With r2SCAN+rVV10, we obtain for Pt_i in rhombohedral Bi2Se3 (space group R-3m) (remark: this charge state isn't settled) a Bader charge of the Pt atom in charge state +2 of 0.10 e.
With r2SCAN+rVV10, we obtain for Pt_i in tetragonal AlGaSb2 (space group P-4m2) (ordered alloy) a Bader charge of the Pt atom in charge state 0 of -1.27 e.
With r2SCAN+rVV10, we obtain for Pt_i in rhombohedral InSe a Bader charge of the Pt atom in charge state +1 of -0.72 e and a Bader charge of the Pt atom in charge state 0 of -1.08 e.
Calculations on Pt_La in rhombohedral AlLaO3 (space group R-3c) with r2SCAN yield a Bader charge of the Pt atom in charge state +3 of 1.55 e, a Bader charge of the Pt atom in charge state +1 of 1.46 e, a Bader charge of the Pt atom in charge state 0 of 1.17 e, a Bader charge of the Pt atom in charge state -1 of 0.81 e, a Bader charge of the Pt atom in charge state -2 of 0.46 e and a Bader charge of the Pt atom in charge state -3 of 0.03 e.
With r2SCAN, we obtain for Pt_Ga in luzonite AlGa3As4 (ordered alloy) a Bader charge of the Pt atom in charge state +2 of -0.30 e.